Simulation summary

tetragonal BaSrPt (I4mm, no. 107) (fixed BaSrCu cell) was studied in DFT (PBEsol), where its electron-phonon resistivity at 300 K equals 60.9 uOhm cm.
hexagonal Ti6AgGe (P-6m2, no. 187) (fixed Ti6AgSn cell) was studied in DFT (PBEsol) (remark: doubtful), where its electron-phonon resistivity at 300 K equals 125.9 uOhm cm.
tetragonal WRh2Al (P4/mmm, no. 123) was studied in r2SCAN meta-GGA, where its electron-phonon resistivity at 300 K equals 7.7 uOhm cm.
trigonal AgCu3Ga2 (P3m1, no. 156) (fixed AgCu3Al2 cell) was studied in DFT (PBEsol), where its electron-phonon resistivity at 300 K equals 7.3 uOhm cm.
orthorhombic NbVN2 (Imm2, no. 44) (+2.4% uniaxial strain parallel to [001]) was studied in DFT (PBEsol) (remark: doubtful), where its electron-phonon resistivity at 300 K equals 28.9 uOhm cm.
Within r2SCAN meta-GGA, orthorhombic CaLaGaSi (Amm2, no. 38) is found to have an electron-phonon resistivity at 300 K of 50.1 uOhm cm.
Within r2SCAN meta-GGA, cubic K2ZrRuO6 (Fm-3m, no. 225) is found to have an electron-phonon resistivity at 300 K of 16.0 uOhm cm.
hexagonal V4ZnC2P (P-6m2, no. 187) (fixed V4AlC2P cell) was studied in DFT (PBEsol), where its electron-phonon resistivity at 300 K equals 31.4 uOhm cm.
rhombohedral CaPtAuIn (R3m, no. 160) (fixed SrPtAuIn cell) was studied in DFT (PBEsol), where its electron-phonon resistivity at 300 K equals 24.4 uOhm cm.
NiAu3 (P63/mmc) was studied in DFT (PBEsol), where its electron-phonon resistivity at 300 K equals 4.6 uOhm cm.
MgAgAl (Cmcm) was studied in r2SCAN meta-GGA, where its electron-phonon resistivity at 300 K equals 13.0 uOhm cm.
Within r2SCAN meta-GGA, tetragonal Ti2TaIr (P42/mmc, no. 131) is found to have an electron-phonon resistivity at 300 K of 77.4 uOhm cm.
hexagonal Ta2WVP4 (P-6m2, no. 187) was studied in DFT (PBEsol), where its electron-phonon resistivity at 300 K equals 25.1 uOhm cm.
hexagonal TiAs (P63/mmc, no. 194) (under uniaxial strain of +4.5% in the [11-20] direction, other dimensions fixed) was studied in r2SCAN meta-GGA, where its electron-phonon resistivity at 300 K equals 46.3 uOhm cm.
Within DFT (PBEsol), MoN (Pm-3m) is found to have an electron-phonon resistivity at 300 K of 18.7 uOhm cm.
Within DFT (PBEsol), Cu3InSnSe2 (R-3m) is found to have an electron-phonon resistivity at 300 K of 56.6 uOhm cm.